First-principles data

Ir8Rh2Co (space group C2/m), (001) surface, 11.6 Å film; r2SCAN; net magnetization: 0.38 μB/atom
AgCuAl2S4 (space group I-42m), (100) surface, 10.6 Å film; r2SCAN; mean nearest-neighbour distance: 2.244 Å; film thickness (nucleus to nucleus): 11.04 Å; minimum interatomic distance: 2.077 Å